Computed values

| compound | symmetry | case | theory | remark | result |
|---|---|---|---|---|---|
| CBr<sub>3</sub>F<sub>3</sub>Ge | C2/m, no. 12 | at 3 GPa | HSE06+D3 | - | computed band gap E<sub>g</sub> 4.7 eV |
| α-wolfram | - | -2.25% uniaxial strain along [111] | LDA | doubtful: the pseudopotential, basis or grid may have caused an error | density of states within about 0.2 eV of the Fermi energy 0.586 states/eV per atom |
| bromoform (CHBr3) | P63 | at 4 GPa | HSE06+D3 | - | computed lowest direct band-gap energy E<sub>dir</sub> 4.841 eV |
| Co<sub>2</sub>FeGe | P4/mmm, no. 123 | +1.6% biaxial strain in the (001) plane, other dimensions held | PBEsol+DMFT | - | maximum dynamically screened moment of a d shell in the paramagnetic state 2.507 Bohr magnetons; largest instantaneous d-electron local moment 2.716 Bohr magnetons |